Relaxed structures from a DFT study of Al on Ag's site at the coherent twin boundary on (111) in Ag (Fm-3m)

They can include metastable forms, forms that only their symmetry keeps from distorting, and reference structures, such as a clean host or a free molecule. Many lattices were held, and may come from another functional. Learned potentials proposed many of the starting structures, and made any amorphous part.

A periodic cell with the fault and a point defect at one site (167 Ag and 1 Al atoms), relaxed in r2SCAN:
168
Lattice="8.7106 -5.0291 0 0 10.0582 0 0 0 33.2291" pbc="T T T"
Ag 5.812 -3.356 2.367
Ag 1.45 -0.837 2.365
Ag 4.356 -0.838 2.356
Ag 7.259 -0.837 2.356
Ag 0 1.674 2.365
Ag 2.898 1.673 2.367
Ag 5.806 1.676 2.356
Ag 1.452 4.192 2.356
Ag 4.354 4.191 2.356
Ag 7.261 4.192 2.365
Ag 0 6.711 2.367
Ag 2.904 6.705 2.356
Ag 2.913 -1.682 4.723
Ag 5.812 -1.678 4.731
Ag 4.351 0.835 4.731
Ag 7.258 0.843 4.731
Ag 5.797 3.347 4.723
Ag 0 3.364 4.723
Ag 2.899 3.351 4.731
Ag 1.452 5.872 4.731
Ag 4.359 5.864 4.731
Ag 7.275 -4.2 4.758
Ag 1.436 0.829 4.758
Ag 0 8.401 4.758
Ag 4.359 -2.517 7.103
Ag 7.278 -2.538 7.103
Al 0 0 7.103
Ag 2.874 -0.005 7.103
Ag 5.807 0 7.103
Ag 1.433 2.491 7.103
Ag 4.351 2.512 7.103
Ag 7.27 2.542 7.103
Ag 0 5.034 7.103
Ag 2.904 5.029 7.103
Ag 5.836 5.024 7.103
Ag 1.441 7.571 7.103
Ag 7.275 -4.2 9.447
Ag 1.436 0.829 9.447
Ag 0 8.401 9.447
Ag 2.913 -1.682 9.482
Ag 5.812 -1.678 9.474
Ag 4.351 0.835 9.474
Ag 7.258 0.843 9.474
Ag 5.797 3.347 9.482
Ag 0 3.364 9.482
Ag 2.899 3.351 9.474
Ag 1.452 5.872 9.474
Ag 4.359 5.864 9.474
Ag 5.812 -3.356 11.838
Ag 1.45 -0.837 11.84
Ag 4.356 -0.838 11.849
Ag 7.259 -0.837 11.849
Ag 0 1.674 11.84
Ag 2.898 1.673 11.838
Ag 5.806 1.676 11.849
Ag 1.452 4.192 11.849
Ag 4.354 4.191 11.849
Ag 7.261 4.192 11.84
Ag 0 6.711 11.838
Ag 2.904 6.705 11.849
Ag 4.357 -2.516 14.217
Ag 7.26 -2.515 14.217
Ag 0 0 14.22
Ag 2.903 0 14.217
Ag 5.807 0 14.219
Ag 1.451 2.514 14.217
Ag 4.353 2.513 14.217
Ag 7.259 2.516 14.217
Ag 0 5.031 14.217
Ag 2.904 5.029 14.219
Ag 5.808 5.029 14.217
Ag 1.451 7.545 14.217
Ag 7.259 -4.191 16.593
Ag 2.904 -1.677 16.591
Ag 5.807 -1.677 16.591
Ag 1.452 0.838 16.593
Ag 4.355 0.838 16.591
Ag 7.259 0.839 16.591
Ag 0 3.353 16.591
Ag 2.903 3.353 16.591
Ag 5.807 3.353 16.591
Ag 1.452 5.868 16.591
Ag 4.356 5.867 16.591
Ag 0 8.382 16.593
Ag 5.807 -3.353 18.966
Ag 1.452 -0.838 18.966
Ag 4.355 -0.838 18.965
Ag 7.259 -0.838 18.965
Ag 0 1.677 18.966
Ag 2.904 1.677 18.966
Ag 5.807 1.676 18.965
Ag 1.452 4.191 18.965
Ag 4.355 4.191 18.965
Ag 7.259 4.191 18.966
Ag 0 6.705 18.966
Ag 2.903 6.705 18.965
Ag 4.355 -2.514 21.34
Ag 7.259 -2.515 21.339
Ag 0 0 21.34
Ag 2.904 0 21.339
Ag 5.807 0 21.34
Ag 1.452 2.514 21.339
Ag 4.356 2.515 21.34
Ag 7.259 2.514 21.339
Ag 0 5.029 21.34
Ag 2.904 5.029 21.34
Ag 5.807 5.029 21.339
Ag 1.452 7.544 21.339
Ag 7.258 -4.191 23.717
Ag 2.903 -1.676 23.717
Ag 5.807 -1.677 23.717
Ag 1.452 0.839 23.717
Ag 4.355 0.838 23.717
Ag 7.259 0.839 23.717
Ag 0 3.352 23.717
Ag 2.903 3.352 23.717
Ag 5.808 3.353 23.717
Ag 1.452 5.868 23.717
Ag 4.356 5.867 23.717
Ag 0 8.381 23.717
Ag 4.355 -2.514 26.095
Ag 7.259 -2.515 26.095
Ag 0 0 26.094
Ag 2.904 0 26.095
Ag 5.807 0 26.094
Ag 1.452 2.514 26.095
Ag 4.356 2.515 26.095
Ag 7.259 2.514 26.095
Ag 0 5.029 26.095
Ag 2.904 5.029 26.094
Ag 5.807 5.029 26.095
Ag 1.452 7.544 26.095
Ag 5.807 -3.353 28.468
Ag 1.452 -0.838 28.468
Ag 4.355 -0.838 28.469
Ag 7.259 -0.838 28.469
Ag 0 1.677 28.468
Ag 2.904 1.677 28.468
Ag 5.807 1.676 28.469
Ag 1.452 4.191 28.469
Ag 4.355 4.191 28.469
Ag 7.259 4.191 28.468
Ag 0 6.705 28.468
Ag 2.903 6.705 28.469
Ag 7.259 -4.191 30.842
Ag 2.904 -1.677 30.843
Ag 5.807 -1.677 30.843
Ag 1.452 0.838 30.842
Ag 4.355 0.838 30.843
Ag 7.259 0.839 30.843
Ag 0 3.353 30.843
Ag 2.903 3.353 30.843
Ag 5.807 3.353 30.843
Ag 1.452 5.868 30.843
Ag 4.356 5.867 30.843
Ag 0 8.382 30.842
Ag 4.357 -2.516 33.217
Ag 7.26 -2.515 33.217
Ag 0 0 33.214
Ag 2.903 0 33.217
Ag 5.807 0 33.215
Ag 1.451 2.514 33.217
Ag 4.353 2.513 33.217
Ag 7.259 2.516 33.217
Ag 0 5.031 33.217
Ag 2.904 5.029 33.215
Ag 5.808 5.029 33.217
Ag 1.451 7.545 33.217

A periodic cell with the fault and a point defect at one site (167 Ag and 1 Al atoms), relaxed in r2SCAN:
168
Lattice="8.7106 -5.0291 0 0 10.0582 0 0 0 33.2291" pbc="T T T"
Ag 4.363 -0.843 2.349
Ag 1.452 4.2 2.349
Ag 7.251 4.186 2.349
Ag 5.811 -3.355 2.359
Ag 1.452 -0.82 2.381
Ag 7.263 -0.84 2.359
Ag 0.016 1.667 2.381
Ag 2.888 1.667 2.381
Ag 5.803 1.674 2.359
Ag 4.351 4.189 2.359
Ag 0 6.71 2.359
Ag 2.904 6.71 2.359
Ag 7.287 -4.191 4.726
Ag 2.889 -1.652 4.726
Ag 5.807 -1.677 4.726
Al 1.452 0.838 4.728
Ag 4.327 0.838 4.726
Ag 7.259 0.838 4.726
Ag 0.014 3.328 4.726
Ag 2.889 3.328 4.726
Ag 5.807 3.353 4.726
Ag 1.452 5.868 4.726
Ag 4.355 5.867 4.726
Ag 0.014 8.407 4.726
Ag 4.352 -2.512 7.097
Ag 7.251 -2.51 7.108
Ag 0.015 0.009 7.076
Ag 2.888 0.009 7.076
Ag 5.803 0.001 7.097
Ag 1.452 2.497 7.076
Ag 4.363 2.519 7.108
Ag 7.262 2.517 7.097
Ag 0.001 5.025 7.097
Ag 2.903 5.025 7.097
Ag 5.811 5.031 7.097
Ag 1.452 7.535 7.108
Ag 7.262 -4.193 9.47
Ag 2.904 -1.673 9.47
Ag 5.806 -1.675 9.477
Ag 1.452 0.838 9.472
Ag 4.352 0.836 9.47
Ag 7.259 0.838 9.474
Ag 0.003 3.351 9.47
Ag 2.9 3.351 9.47
Ag 5.809 3.354 9.477
Ag 1.452 5.866 9.477
Ag 4.355 5.867 9.474
Ag 0 8.386 9.47
Ag 5.808 -3.353 11.845
Ag 1.452 -0.838 11.846
Ag 4.355 -0.838 11.846
Ag 7.26 -0.839 11.845
Ag 0 1.676 11.846
Ag 2.903 1.676 11.846
Ag 5.806 1.676 11.845
Ag 1.452 4.19 11.846
Ag 4.355 4.19 11.845
Ag 7.26 4.191 11.846
Ag 0 6.706 11.845
Ag 2.903 6.706 11.845
Ag 4.356 -2.515 14.219
Ag 7.259 -2.515 14.22
Ag 0 0 14.221
Ag 2.904 0 14.221
Ag 5.807 0 14.219
Ag 1.452 2.514 14.221
Ag 4.355 2.514 14.22
Ag 7.259 2.514 14.219
Ag 0 5.029 14.219
Ag 2.904 5.029 14.219
Ag 5.807 5.029 14.219
Ag 1.452 7.544 14.22
Ag 7.259 -4.191 16.594
Ag 2.904 -1.677 16.594
Ag 5.807 -1.676 16.593
Ag 1.452 0.838 16.594
Ag 4.356 0.838 16.594
Ag 7.259 0.838 16.593
Ag 0 3.353 16.594
Ag 2.904 3.353 16.594
Ag 5.807 3.353 16.593
Ag 1.452 5.867 16.593
Ag 4.355 5.867 16.593
Ag 0 8.382 16.594
Ag 5.807 -3.353 18.967
Ag 1.452 -0.839 18.968
Ag 4.355 -0.838 18.967
Ag 7.259 -0.838 18.967
Ag 0 1.677 18.968
Ag 2.904 1.677 18.968
Ag 5.807 1.676 18.967
Ag 1.452 4.191 18.967
Ag 4.355 4.191 18.967
Ag 7.259 4.191 18.967
Ag 0 6.705 18.967
Ag 2.904 6.705 18.967
Ag 4.355 -2.514 21.341
Ag 7.259 -2.515 21.341
Ag 0 0 21.341
Ag 2.904 0 21.341
Ag 5.807 0 21.341
Ag 1.452 2.515 21.341
Ag 4.355 2.515 21.341
Ag 7.259 2.515 21.341
Ag 0 5.029 21.341
Ag 2.904 5.029 21.341
Ag 5.807 5.029 21.341
Ag 1.452 7.544 21.341
Ag 7.259 -4.191 23.719
Ag 2.903 -1.676 23.719
Ag 5.807 -1.676 23.719
Ag 1.452 0.838 23.718
Ag 4.355 0.838 23.719
Ag 7.259 0.838 23.718
Ag 0 3.353 23.719
Ag 2.904 3.353 23.719
Ag 5.807 3.353 23.719
Ag 1.452 5.867 23.719
Ag 4.355 5.867 23.718
Ag 0 8.382 23.719
Ag 4.355 -2.515 26.096
Ag 7.259 -2.514 26.096
Ag 0 0 26.096
Ag 2.904 0 26.096
Ag 5.807 0 26.096
Ag 1.452 2.515 26.096
Ag 4.356 2.515 26.096
Ag 7.259 2.514 26.096
Ag 0 5.029 26.096
Ag 2.904 5.029 26.096
Ag 5.807 5.03 26.096
Ag 1.452 7.543 26.096
Ag 5.807 -3.353 28.47
Ag 1.452 -0.839 28.469
Ag 4.356 -0.838 28.47
Ag 7.259 -0.838 28.47
Ag 0 1.677 28.469
Ag 2.904 1.677 28.469
Ag 5.807 1.676 28.47
Ag 1.452 4.191 28.47
Ag 4.355 4.191 28.47
Ag 7.259 4.191 28.47
Ag 0 6.706 28.47
Ag 2.903 6.706 28.47
Ag 7.259 -4.191 30.844
Ag 2.903 -1.676 30.844
Ag 5.808 -1.677 30.844
Ag 1.452 0.838 30.84
Ag 4.355 0.838 30.844
Ag 7.259 0.838 30.843
Ag 0 3.352 30.844
Ag 2.903 3.352 30.844
Ag 5.806 3.352 30.844
Ag 1.452 5.869 30.844
Ag 4.355 5.867 30.843
Ag 0 8.382 30.844
Ag 4.356 -2.516 33.213
Ag 7.264 -2.517 33.221
Ag 0.002 0.001 33.218
Ag 2.901 0.001 33.218
Ag 5.808 0 33.213
Ag 1.452 2.512 33.218
Ag 4.35 2.512 33.221
Ag 7.258 2.514 33.213
Ag -0.001 5.03 33.213
Ag 2.904 5.03 33.213
Ag 5.806 5.029 33.213
Ag 1.452 7.549 33.221

A periodic cell with the fault and a point defect at one site (167 Ag and 1 Al atoms), relaxed in r2SCAN:
168
Lattice="8.7106 -5.0291 0 0 10.0582 0 0 0 33.2291" pbc="T T T"
Ag 2.904 0.018 0.007
Ag 1.468 2.505 0.007
Ag 4.34 2.505 0.007
Ag 5.807 -3.353 2.354
Ag 1.466 -0.813 2.354
Ag 4.341 -0.813 2.354
Ag 7.259 -0.838 2.354
Ag 0.029 1.676 2.354
Al 2.904 1.676 2.353
Ag 5.779 1.676 2.354
Ag 1.466 4.166 2.354
Ag 4.341 4.166 2.354
Ag 7.259 4.191 2.354
Ag 0 6.705 2.354
Ag 2.904 6.705 2.354
Ag 7.263 -4.189 4.721
Ag 5.803 -1.674 4.721
Ag 8.702 -1.672 4.731
Ag 1.467 0.847 4.699
Ag 4.34 0.847 4.699
Ag 7.255 0.841 4.721
Ag 2.904 3.335 4.699
Ag 5.815 3.357 4.731
Ag 1.452 5.862 4.721
Ag 4.355 5.862 4.721
Ag 0.004 8.384 4.721
Ag 2.904 8.372 4.731
Ag 7.257 -2.514 7.1
Ag 0.005 0.003 7.092
Ag 2.904 0.002 7.095
Ag 5.802 0.003 7.092
Ag 8.71 0.001 7.1
Ag 1.454 2.513 7.095
Ag 4.353 2.513 7.095
Ag 7.26 2.515 7.1
Ag 2.904 5.023 7.092
Ag 5.808 5.03 7.1
Ag 1.451 7.542 7.1
Ag 4.356 7.542 7.1
Ag 7.26 -4.191 9.473
Ag 2.904 -1.676 9.473
Ag 5.807 -1.676 9.473
Ag 1.452 0.838 9.474
Ag 4.355 0.838 9.474
Ag 7.258 0.838 9.473
Ag 0.001 3.352 9.473
Ag 2.904 3.353 9.474
Ag 5.806 3.352 9.473
Ag 1.452 5.867 9.473
Ag 4.355 5.867 9.473
Ag 0 8.383 9.473
Ag 5.807 -3.353 11.847
Ag 1.452 -0.838 11.848
Ag 4.356 -0.838 11.848
Ag 7.259 -0.838 11.847
Ag 0 1.676 11.848
Ag 2.904 1.676 11.847
Ag 5.807 1.676 11.848
Ag 1.452 4.191 11.848
Ag 4.355 4.191 11.848
Ag 7.259 4.191 11.847
Ag 0 6.705 11.847
Ag 2.904 6.706 11.847
Ag 4.356 -2.515 14.222
Ag 7.259 -2.515 14.222
Ag 0 0 14.222
Ag 2.904 0 14.222
Ag 5.807 0 14.222
Ag 1.452 2.514 14.222
Ag 4.355 2.514 14.222
Ag 7.259 2.514 14.222
Ag 0 5.029 14.222
Ag 2.904 5.029 14.222
Ag 5.807 5.029 14.222
Ag 1.452 7.544 14.222
Ag 7.259 -4.191 16.595
Ag 2.904 -1.676 16.595
Ag 5.807 -1.676 16.595
Ag 1.451 0.838 16.595
Ag 4.356 0.838 16.595
Ag 7.259 0.838 16.595
Ag 0 3.353 16.595
Ag 2.904 3.353 16.595
Ag 5.807 3.353 16.595
Ag 1.452 5.867 16.595
Ag 4.355 5.867 16.595
Ag 0 8.382 16.595
Ag 5.807 -3.353 18.969
Ag 1.452 -0.838 18.969
Ag 4.355 -0.838 18.969
Ag 7.259 -0.838 18.969
Ag 0 1.676 18.969
Ag 2.904 1.676 18.969
Ag 5.807 1.676 18.969
Ag 1.452 4.191 18.969
Ag 4.355 4.191 18.969
Ag 7.259 4.191 18.969
Ag 0 6.705 18.969
Ag 2.904 6.706 18.969
Ag 4.355 -2.514 21.342
Ag 7.259 -2.515 21.342
Ag 0 0 21.342
Ag 2.904 0 21.342
Ag 5.807 0 21.342
Ag 1.451 2.515 21.342
Ag 4.356 2.515 21.342
Ag 7.259 2.514 21.342
Ag 0 5.029 21.342
Ag 2.904 5.029 21.342
Ag 5.807 5.029 21.342
Ag 1.452 7.544 21.342
Ag 7.259 -4.191 23.72
Ag 2.904 -1.676 23.72
Ag 5.807 -1.677 23.72
Ag 1.452 0.838 23.72
Ag 4.355 0.838 23.72
Ag 7.259 0.839 23.72
Ag 0 3.353 23.72
Ag 2.904 3.353 23.72
Ag 5.807 3.353 23.72
Ag 1.451 5.867 23.72
Ag 4.356 5.867 23.72
Ag 0 8.381 23.72
Ag 4.355 -2.514 26.098
Ag 7.259 -2.515 26.098
Ag 0 0 26.097
Ag 2.904 -0.001 26.096
Ag 5.807 0 26.097
Ag 1.451 2.515 26.096
Ag 4.356 2.515 26.096
Ag 7.259 2.515 26.098
Ag 0 5.029 26.098
Ag 2.904 5.029 26.097
Ag 5.807 5.029 26.098
Ag 1.452 7.544 26.098
Ag 5.807 -3.353 28.47
Ag 1.452 -0.838 28.471
Ag 4.355 -0.838 28.471
Ag 7.26 -0.839 28.472
Ag 0 1.676 28.471
Ag 2.904 1.676 28.467
Ag 5.807 1.676 28.471
Ag 1.452 4.191 28.471
Ag 4.355 4.191 28.471
Ag 7.258 4.19 28.472
Ag 0 6.705 28.47
Ag 2.904 6.707 28.472
Ag 7.258 -4.191 30.84
Ag 2.904 -1.671 30.848
Ag 5.808 -1.677 30.84
Ag 1.454 0.839 30.845
Ag 4.353 0.839 30.845
Ag 7.26 0.838 30.84
Ag 0.005 3.35 30.848
Ag 5.802 3.35 30.848
Ag 2.904 3.35 30.845
Ag 1.451 5.868 30.84
Ag 4.356 5.868 30.84
Ag -0.001 8.381 30.84
Ag 4.355 -2.51 33.215
Ag 7.263 -2.517 33.215
Ag 5.815 -0.005 33.205
Ag 7.255 2.512 33.215
Ag 0.004 5.027 33.215
Ag 2.904 5.039 33.205
Ag 5.803 5.027 33.215
Ag 8.702 5.024 33.205
Ag 1.452 7.548 33.215

A periodic cell with the fault and a point defect at one site (167 Ag and 1 Al atoms), relaxed in r2SCAN:
168
Lattice="8.7106 -5.0291 0 0 10.0582 0 0 0 33.2291" pbc="T T T"
Ag 1.436 -0.829 2.328
Ag 4.351 -0.836 2.349
Ag 7.259 -0.843 2.349
Ag 0 1.658 2.328
Ag 5.811 1.679 2.349
Ag 1.452 4.186 2.349
Ag 4.359 4.193 2.349
Ag 7.274 4.2 2.328
Ag 2.9 6.708 2.349
Ag 5.799 -3.348 2.36
Ag 2.912 1.681 2.36
Ag 0 6.696 2.36
Ag 7.261 -4.192 4.719
Ag 2.899 -1.674 4.716
Ag 5.806 -1.675 4.724
Ag 1.45 0.837 4.719
Ag 4.357 0.838 4.724
Ag 7.258 0.837 4.724
Ag 0 3.347 4.716
Ag 2.904 3.354 4.724
Ag 5.812 3.356 4.716
Ag 1.452 5.866 4.724
Ag 4.354 5.867 4.724
Ag 0 8.384 4.719
Ag 4.354 -2.514 7.097
Ag 7.259 -2.515 7.097
Ag 0 0 7.101
Ag 2.903 0 7.097
Ag 5.807 0 7.099
Ag 1.452 2.514 7.097
Ag 4.357 2.515 7.097
Ag 7.26 2.515 7.097
Ag 0 5.027 7.097
Ag 2.904 5.029 7.099
Ag 5.808 5.03 7.097
Ag 1.451 7.544 7.097
Ag 7.258 -4.191 9.476
Ag 2.903 -1.676 9.474
Ag 5.807 -1.676 9.474
Ag 1.452 0.838 9.476
Ag 4.355 0.838 9.474
Ag 7.259 0.838 9.474
Ag 0 3.352 9.474
Ag 2.904 3.353 9.474
Ag 5.807 3.353 9.474
Ag 1.452 5.867 9.474
Ag 4.355 5.867 9.474
Ag 0 8.381 9.476
Ag 5.807 -3.353 11.849
Ag 1.452 -0.838 11.849
Ag 4.355 -0.838 11.848
Ag 7.259 -0.838 11.848
Ag 0 1.677 11.849
Ag 2.904 1.676 11.849
Ag 5.807 1.676 11.848
Ag 1.452 4.191 11.848
Ag 4.355 4.191 11.848
Ag 7.259 4.191 11.849
Ag 0 6.705 11.849
Ag 2.903 6.705 11.848
Ag 4.355 -2.514 14.223
Ag 7.259 -2.515 14.223
Ag 0 0 14.223
Ag 2.904 0 14.223
Ag 5.807 0 14.223
Ag 1.452 2.514 14.223
Ag 4.356 2.515 14.223
Ag 7.259 2.515 14.223
Ag 0 5.029 14.223
Ag 2.904 5.029 14.223
Ag 5.807 5.029 14.223
Ag 1.452 7.544 14.223
Ag 7.258 -4.191 16.596
Ag 2.903 -1.676 16.596
Ag 5.807 -1.677 16.596
Ag 1.452 0.838 16.596
Ag 4.355 0.838 16.596
Ag 7.259 0.839 16.596
Ag 0 3.352 16.596
Ag 2.903 3.353 16.596
Ag 5.807 3.353 16.596
Ag 1.452 5.868 16.596
Ag 4.356 5.867 16.596
Ag 0 8.381 16.596
Ag 5.807 -3.353 18.97
Ag 1.452 -0.838 18.97
Ag 4.355 -0.838 18.97
Ag 7.259 -0.838 18.97
Ag 0 1.677 18.97
Ag 2.903 1.676 18.97
Ag 5.807 1.676 18.97
Ag 1.452 4.191 18.97
Ag 4.355 4.191 18.97
Ag 7.259 4.191 18.97
Ag 0 6.706 18.97
Ag 2.904 6.705 18.97
Ag 4.356 -2.515 21.343
Ag 7.259 -2.514 21.343
Ag 0 0 21.342
Ag 2.904 0 21.343
Ag 5.807 0 21.344
Ag 1.452 2.515 21.343
Ag 4.355 2.514 21.343
Ag 7.259 2.514 21.343
Ag 0 5.029 21.343
Ag 2.904 5.029 21.344
Ag 5.807 5.029 21.343
Ag 1.452 7.543 21.343
Ag 7.258 -4.191 23.72
Ag 2.904 -1.677 23.721
Ag 5.808 -1.677 23.721
Ag 1.452 0.838 23.72
Ag 4.355 0.838 23.721
Ag 7.259 0.839 23.721
Ag 0 3.353 23.721
Ag 2.903 3.353 23.721
Ag 5.807 3.353 23.721
Ag 1.452 5.868 23.721
Ag 4.356 5.867 23.721
Ag 0 8.381 23.72
Ag 4.356 -2.515 26.099
Ag 7.259 -2.515 26.098
Ag 0 0 26.095
Ag 2.903 0 26.098
Ag 5.807 0 26.097
Ag 1.451 2.514 26.098
Ag 4.354 2.514 26.099
Ag 7.259 2.515 26.098
Ag 0 5.03 26.099
Ag 2.904 5.029 26.097
Ag 5.808 5.029 26.098
Ag 1.452 7.544 26.098
Ag 5.812 -3.356 28.476
Ag 1.45 -0.837 28.473
Ag 4.356 -0.838 28.468
Ag 7.258 -0.837 28.468
Ag 0 1.674 28.473
Ag 2.899 1.674 28.476
Ag 5.807 1.675 28.468
Ag 1.452 4.192 28.468
Ag 4.354 4.191 28.468
Ag 7.261 4.192 28.473
Ag 0 6.711 28.476
Ag 2.904 6.704 28.468
Ag 2.912 -1.681 30.833
Ag 5.811 -1.679 30.843
Ag 4.351 0.836 30.843
Ag 7.259 0.843 30.843
Ag 5.799 3.348 30.833
Ag 0 3.362 30.833
Ag 2.899 3.35 30.843
Ag 1.452 5.872 30.843
Ag 4.36 5.865 30.843
Ag 7.274 -4.2 30.864
Ag 1.436 0.829 30.864
Ag 0 8.4 30.864
Ag 4.355 -2.515 33.211
Ag 7.273 -2.54 33.21
Al 0 0 33.21
Ag 2.875 0 33.21
Ag 5.807 0 33.211
Ag 1.437 2.49 33.21
Ag 4.355 2.515 33.211
Ag 7.273 2.54 33.21
Ag 0 5.029 33.211
Ag 2.904 5.029 33.211
Ag 5.836 5.029 33.21
Ag 1.437 7.569 33.21
